We ran r2SCAN meta-GGA on TiW$_{5}$Al$_{2}$C$_{4}$ in P3m1, no. 156 and found that its enthalpy of formation is -0.07 eV/atom. We ran r2SCAN meta-GGA on NaSrBi in F-43m, no. 216 and found that its lattice thermal conductivity (κ$_{xx}$ + κ$_{yy}$ + κ$_{zz}$)/3 at 300 K is 2.534 W m⁻¹ K⁻¹ and its mean phonon thermal conductivity κ$_{ph}$ at 300 K, excluding phonon-isotope scattering is 2.537 W m⁻¹ K⁻¹. We ran rVV10 on InAl2S3 in C2/m and found that its enthalpy of formation is -0.85 eV/atom. We ran MS-B86bl on NbPt$_{2}$Al in P4/mmm, no. 123 and found that its density of states within about 0.2 eV of the Fermi energy is 0.641 states/eV per atom and its Fermi velocity averaged over the Fermi surface is 4.226 10⁵ m/s. We ran BEEF-vdW on BaFeO3 in Pm-3m (-2.25% biaxial strain in the (001) plane, other dimensions held) and found that its wavenumber of the lowest-lying optical phonon at the Brillouin zone centre (negative if imaginary) is 133.9 cm⁻¹. When CsRb$_{2}$Ir$_{3}$Te$_{6}$ in Cm, no. 8 is calculated with DFT (PBEsol), the enthalpy of formation is -0.50 eV/atom. When Hf5S3Se5Te2 in P3m1 (+1.5% biaxial strain in the (0001) plane) is calculated with SOGGA, the density of states within about 0.4 eV of the Fermi energy is 0.230 states/eV per atom. When CdHgZnSe$_{3}$ in Cc, no. 9 is calculated with DFT (PBEsol) (remark: doubtful: differences from other cells or methods may come from unequal k-meshes, smearings or other settings), the arithmetic mean of the Voigt and Reuss shear moduli is 18.29 GPa, the aggregate Young's modulus Y (VRH) is 49.43 GPa and the maximum zone-centre vibrational frequency of the computational cell is 212.0 cm⁻¹.